DFT results

[HSE06] wurtzite AlN (P63mc), defect pair of a Ga substitutional on Al and a H interstitial (Ga_Al–H_i), charge 0, spin 1/2, about Cs symmetry, nucleus: N with 4 Al at 1.88 to 1.93 Å and 1 H at 2.11 Å, 2.11 Å from the atom with the most spin (remark: this charge is never the stable one): p-orbital spin population in the atom's PAW sphere = 0.044 electrons
[HSE06] hexagonal BN, defect pair of a Be substitutional on B and a Be substitutional on B (Be_B–Be_B), at the measured lattice, charge +1, spin 3/2, about C1 symmetry, nucleus: Be with 3 N at 1.54 to 1.58 Å, part of the defect, 1.58 Å from the atom with the most spin: p-orbital spin population in the atom's PAW sphere = -0.002 electrons